orthorhombic Ba2MnS3 (Pnma); r²SCAN+rVV10; average Bader volume of Ba: 26.5 Å3; average Bader volume of Mn: 13.6 Å3; average Bader volume of S: 31.5 Å3
tetragonal TiNi2Rh (P4/mmm); r²SCAN; average Bader volume of Ti: 8.8 Å3; average Bader volume of Ni: 12.1 Å3; average Bader volume of Rh: 16.3 Å3
Sc5Ge2 (C2/c); r²SCAN; average Bader volume of Sc: 16.7 Å3; average Bader volume of Ge: 34.5 Å3
NiPd3Zn4 (I4/mmm); r²SCAN; average Bader volume of Ni: 12.7 Å3; average Bader volume of Pd: 16.5 Å3; average Bader volume of Zn: 11.2 Å3
rhombohedral Y8As3PS3 (R-3m); r²SCAN; average Bader volume of Y: 18.2 Å3; average Bader volume of As: 33.2 Å3; average Bader volume of P: 29.9 Å3; average Bader volume of S: 28.7 Å3
Sc2GaSi (P21/m); r²SCAN; average Bader volume of Sc: 12.2 Å3; average Bader volume of Ga: 25.0 Å3; average Bader volume of Si: 26.7 Å3
monoclinic Zr3Ag2In4 (C2/m); r²SCAN; average Bader volume of Zr: 17.8 Å3; average Bader volume of Ag: 21.7 Å3; average Bader volume of In: 23.3 Å3
monoclinic La2WO4(TeO3)2 (C2/c); r²SCAN; average Bader volume of La: 18.2 Å3; average Bader volume of W: 9.3 Å3; average Bader volume of Te: 17.7 Å3; average Bader volume of O: 14.0 Å3